First-principles data

r2SCAN+rVV10 run on K₂RbOCl [P4/mbm, no. 127] finished: degree of elongation of the equilibrium particle shape = 1, equilibrium morphology flatness = 1.053, fraction of the Wulff shape covered by the predominant {hkl} family = 26 %, average surface energy of the equilibrium crystal shape = 0.33 J/m2, nanoparticle formation energy (size 5 nm) = -1.528 eV/atom, particle sphericity from the Wulff construction = 0.92